At the r2SCAN meta-GGA level, a neutral O vacancy in FeTa2O6 (P42/mnm) shows a change of the net moment by a vacancy of -2 μB.
According to r2SCAN meta-GGA, a neutral O-site vacancy in Bi₂BaO₆ (P3̄1m) has a change of the net moment by a vacancy of 0.00 μB.